Calculated properties

tetragonal Zr₄O₄TeS₃ (#107) was studied in r2SCAN+D3(BJ) (remark: doubtful: the cell and its end members may not have kept one structure), where its ZrOTe–ZrOS mixing energy (P4/nmm endmembers as reference) equals 70.88 meV atom⁻¹.